lone Zn adatom at a square-microfaceted A step on Cu(111) by transition-state theory on RPBE with r²SCAN+rVV10's prefactor (remark: the same calculation in r2SCAN+rVV10 missed its lab check on barriers) => ledge-diffusion hop rate per path along the step bottom at 25 °C 1.1e+09 s⁻¹, ledge-diffusion hop rate per path along the step bottom at 100 °C 5.4e+09 s⁻¹, ledge-diffusion hop rate per path along the step bottom at 250 °C 3.5e+10 s⁻¹, ledge-diffusion hop rate per path along the step bottom at 400 °C 9.7e+10 s⁻¹
a single Ti adatom at a close-packed step of V(110) by transition-state theory on r²SCAN+rVV10 with PBEsol's prefactor (remark: this method missed its lab check on barriers; the program warned about an electronic state) => ledge-diffusion hop rate per path along the step bottom at 25 °C 3.9e+07 s⁻¹, ledge-diffusion hop rate per path along the step bottom at 100 °C 3.6e+08 s⁻¹, ledge-diffusion hop rate per path along the step bottom at 250 °C 4.6e+09 s⁻¹, ledge-diffusion hop rate per path along the step bottom at 400 °C 1.9e+10 s⁻¹
isolated Pd atom adsorbed at the B-type ledge of Ag(111) (triangular microfacet geometry) by transition-state theory on r²SCAN+rVV10 (remark: this method missed its lab check on barriers) => ledge-diffusion hop rate per path along the step bottom at 25 °C 160000 s⁻¹, ledge-diffusion hop rate per path along the step bottom at 100 °C 4.3e+06 s⁻¹, ledge-diffusion hop rate per path along the step bottom at 250 °C 1.8e+08 s⁻¹, ledge-diffusion hop rate per path along the step bottom at 400 °C 1.4e+09 s⁻¹
lone Au adatom at a square-microfaceted A step on Os(0001) by transition-state theory on RPBE with r²SCAN+rVV10's prefactor (remark: the same calculation in r2SCAN+rVV10 missed its lab check on barriers) => ledge-diffusion hop rate per path along the step bottom at 25 °C 250000 s⁻¹, ledge-diffusion hop rate per path along the step bottom at 100 °C 6.6e+06 s⁻¹, ledge-diffusion hop rate per path along the step bottom at 250 °C 2.8e+08 s⁻¹, ledge-diffusion hop rate per path along the step bottom at 400 °C 2.2e+09 s⁻¹